{"compound": "BaCoP2O7", "space_group": "P-1", "system": "N_{O} (site 2 of 7), doped with 3.57% nitrogen", "method": "DFT (r2SCAN)", "net magnetic moment of the simulation cell (spin only) [μB]": 13, "maximum spin magnetic moment on a single atom [μB]": 2.779}
{"compound": "LaCdGa3", "space_group": "F222", "method": "DFT-PBEsol", "remark": "doubtful: it relaxed to a cell whose proportions differ from the given one's by over 8%", "atomic volume [Å3/atom]": 20.8}
{"compound": "Co4InSe8", "space_group": "F-43m", "system": "neutral Co vacancy, 26-atom cell", "method": "DFT (LDA)", "electronic density of states near the Fermi level (within about 0.4 eV) [states/eV per atom]": 0.706}
{"compound": "Sc2Ni6Si (100) surface", "space_group": "C2/m", "system": "8.3 Å thick film", "method": "hybrid DFT (HSE06)", "electronic density of states near the Fermi level (within about 0.2 eV) [states/eV per atom]": 0.438}